DFT results

According to RPBE on r2SCAN geometries, In diffusion via vacancies in tetragonal molybdenum disilicide (#139) (substitutional on the Si site, paired with a Si vacancy, chemical potentials limited by the elemental phases or spontaneous vacancy formation, competing compounds neglected) (remark: the same calculation in r2SCAN missed its lab check; may not be converged with the cell's size; diffusion in real samples may be far faster) has an activation energy of diffusion with equilibrium vacancies, Mo-rich of 2.00 eV and an activation energy of diffusion with equilibrium vacancies, Si-rich of 2.69 eV.